Within DFT (r2SCAN), LiNaS₂Zn (P3m1) is found to have a bulk modulus of 45 GPa.
Within DFT (r2SCAN), As₂Cu₄K (R-3m) is found to have a bulk modulus of 61 GPa.